Calculated properties

Compound  Space group  System  Method  Remark  Result
TiNbMoCu$_5$  #123  -  PET-OMat-S (machine-learned potential)  without LO-TO splitting  highest optical phonon frequency at Γ 250 cm-1
NbZn$_2$Al  #123  -  HISS+SOC  -  calculated energy gap 0.0 eV
HfNb$_3$Si$_2$C$_6$  #156  -  optB88-vdW  -  mean atomic volume 13 Å³ per atom
CdVPd$_2$  #123  -  WC  -  DOS near E$_F$ (about ±0.2 eV) 0.748 states/eV per atom; average v$_F$ 3.943 10⁵ m/s
BaAl3Si  I4mm  -  r²SCAN  -  ΔE$_f$ -0.3 eV per atom
ZrWSn$_2$Se$_8$  #12  -  r²SCAN  -  mean atomic volume 27 Å³ per atom
ordered In$_{0.5}$Ga$_{0.5}$P$_{0.25}$Sb$_{0.75}$  #8  at 3 GPa  r²SCAN  -  calculated minimum direct energy gap 0.598 eV
CsKPH  #156  -  HSE06  -  lowest zone-center optical phonon frequency (negative if imaginary) 65.27 cm-1
CmCo2  Fd-3m  -  r²SCAN  not the ground state  lowest zone-center optical phonon frequency (negative if imaginary) 92.47 cm-1
ZrOHI  #166  at 2 GPa  HSE06+D3(BJ)  without LO-TO splitting  highest optical phonon frequency at Γ 1355 cm-1
NaTaN$_2$  #122  -  GW (G₀W₀@r2SCAN)  -  calculated energy gap 3.8 eV
ordered Ba$_{0.75}$Sr$_{0.25}$  #139  -  r2SCAN+SOC  -  DOS near E$_F$ (about ±0.2 eV) 1.635 states/eV per atom; average v$_F$ 2.073 10⁵ m/s
In2GaAlP3Sb  Cm  -  PET-OMAD-S (machine-learned potential)  -  incompressibility 63 GPa
Ti$_2$CN$_4$  #164  on the lattice of Hf2CN4  HSE06  -  calculated minimum direct energy gap 2.480 eV
CdSiCl$_6$  #148  -  PET-MAD-S 1.6+D3(BJ) (machine-learned potential)  -  ΔE$_f$ -1.2 eV per atom
CaGe$_2$P$_2$  #12  -  rVV10  -  mean atomic volume 22 Å³ per atom
Cs2CaBr2I2  I4/mmm  -  r²SCAN  -  maximum zone-centre phonon frequency ω$_{max}$ of the modelled cell 205.2 cm-1
AgIn$_2$Sb  #8  -  BEEF-vdW  -  DOS near E$_F$ (about ±0.2 eV) 0.506 states/eV per atom
TiSi$_4$C$_5$  #82  -  HSE06  -  ΔE$_f$ -0.2 eV per atom
ordered Mg$_{0.4}$Cd$_{0.2}$Zn$_{0.4}$Se  #119  -  HSE06  -  ΔE$_f$ -1.1 eV per atom
MgSe2  Pnnm  -  PBEsol  -  calculated minimum direct energy gap 1.147 eV
SrCu$_3$O$_4$  #123  -  SevenNet-l3i5 (machine-learned potential)  -  incompressibility 83 GPa
TiTaV2Ge2  P4mm  -  PBEsol  -  elastic constant C$_{33}$ 366.6 GPa; elastic constant C$_{44}$ 69.25 GPa; Voigt-Reuss-Hill Poisson ratio ν$_{VRH}$ 0.380
NbPd2  Immm  -3% biaxial strain in the (100) plane  rVV10  -  DOS near E$_F$ (about ±0.2 eV) 0.654 states/eV per atom; average v$_F$ 4.588 10⁵ m/s; strain energy 27.72 meV/atom; average in-plane normal stress (+ tensile, − compressive) -8.743 GPa